compound, space group, case, functional, remark, result
monoclinic HfO2, No. 14, "complex formed by Si replacing Hf and an O-site vacancy, q = -2, 3-fold coordinated O site, host O–Hf bond lengths 2.04–2.14 Å", DFT-r2SCAN, such values missed their lab check, "initial-state O 1s binding-energy shift from the perfect crystal (one atom 3.0 Å from the defect's centre, the higher in value of 2 sorts there) -0.17 eV; initial-state O 1s binding-energy shift from the perfect crystal (one atom 3.1 Å from the defect's centre, the lower in value of 2 sorts there) -0.22 eV; initial-state O 1s binding-energy shift from the perfect crystal (one atom 3.1 Å from the defect's centre, the higher in value of 2 sorts there) -0.08 eV; initial-state O 1s binding-energy shift from the perfect crystal (mean over 2 atoms 3.6 Å from the defect's centre) -0.99 eV; initial-state O 1s binding-energy shift from the perfect crystal (one atom 3.7 Å from the defect's centre) -0.28 eV; initial-state O 1s binding-energy shift from the perfect crystal (one atom 5.2 Å from the defect's centre) -0.66 eV"
InGaZnO4, P2/m, "Al on Zn's site next to Li on Zn's site, Ga and Zn ordered in rows, charge 0", DFT-r2SCAN, such values missed their lab check, initial-state O 1s binding-energy shift from the perfect crystal (mean over 2 atoms 4.2 Å from the defect's centre) 0.22 eV
monoclinic Ga2O3, -, "complex formed by C replacing O and C replacing O, q = -2, 3-fold coordinated O site, host O–Ga bond lengths 1.84–1.94 Å", DFT-r2SCAN, such values missed their lab check, initial-state O 1s binding-energy shift from the perfect crystal (mean over 4 atoms 2.8 Å from the defect's centre) -1.29 eV; initial-state O 1s binding-energy shift from the perfect crystal (mean over 4 atoms 3.4 Å from the defect's centre) -0.89 eV
α-quartz SiO2, P3221, "vacancy of O next to a vacancy of Si, charge -2", DFT-r2SCAN, such values missed their lab check, "initial-state O 1s binding-energy shift from the perfect crystal (one atom 0.7 Å from the defect's centre) -1.43 eV; initial-state O 1s binding-energy shift from the perfect crystal (one atom 2.1 Å from the defect's centre) -1.36 eV; initial-state O 1s binding-energy shift from the perfect crystal (one atom 2.3 Å from the defect's centre) -2.15 eV; initial-state O 1s binding-energy shift from the perfect crystal (one atom 3.1 Å from the defect's centre) -1.37 eV; initial-state O 1s binding-energy shift from the perfect crystal (one atom 3.2 Å from the defect's centre) -2.02 eV; initial-state O 1s binding-energy shift from the perfect crystal (one atom 3.3 Å from the defect's centre, the lower in value of 2 sorts there) -1.13 eV"
α-Al2O3, No. 167, "complex formed by F replacing O and Ga replacing Al, charge state -1", DFT-r2SCAN, such values missed their lab check, "initial-state O 1s binding-energy shift from the perfect crystal (mean over 2 atoms 2.6 Å from the defect's centre, the lower in value of 2 sorts there) -1.22 eV; initial-state O 1s binding-energy shift from the perfect crystal (one atom 2.6 Å from the defect's centre, the higher in value of 2 sorts there) 0.01 eV; initial-state O 1s binding-energy shift from the perfect crystal (one atom 2.7 Å from the defect's centre) -1.00 eV; initial-state O 1s binding-energy shift from the perfect crystal (one atom 2.8 Å from the defect's centre) -1.07 eV; initial-state O 1s binding-energy shift from the perfect crystal (one atom 3.0 Å from the defect's centre) -0.20 eV; initial-state O 1s binding-energy shift from the perfect crystal (one atom 3.2 Å from the defect's centre, the lower in value of 2 sorts there) -0.61 eV"
monoclinic ZrO2, P21/c, "F on O's site next to Si on Zr's site, charge +1, on the O site with 3 Zr at 2.05 to 2.16 Å", DFT-r2SCAN, such values missed their lab check, "initial-state O 1s binding-energy shift from the perfect crystal (one atom 3.2 Å from the defect's centre) 0.20 eV; initial-state O 1s binding-energy shift from the perfect crystal (one atom 3.4 Å from the defect's centre) 0.10 eV; initial-state O 1s binding-energy shift from the perfect crystal (one atom 3.7 Å from the defect's centre) 0.05 eV; initial-state O 1s binding-energy shift from the perfect crystal (mean over 2 atoms 3.8 Å from the defect's centre, the lower in value of 2 sorts there) 0.14 eV; initial-state O 1s binding-energy shift from the perfect crystal (one atom 3.8 Å from the defect's centre, the higher in value of 2 sorts there) 0.18 eV; initial-state O 1s binding-energy shift from the perfect crystal (one atom 4.2 Å from the defect's centre) 0.35 eV"
HfZrO4, Pc, "Sr on Hf's site, polar orthorhombic phase, Hf and Zr in alternate (001) planes, charge -2", DFT-r2SCAN, such values missed their lab check, "initial-state O 1s binding-energy shift from the perfect crystal (one atom 2.5 Å from the defect's centre, the highest in value of 3 sorts there) -0.54 eV; initial-state O 1s binding-energy shift from the perfect crystal (one atom 3.1 Å from the defect's centre) -0.20 eV; initial-state O 1s binding-energy shift from the perfect crystal (one atom 3.5 Å from the defect's centre) -0.31 eV"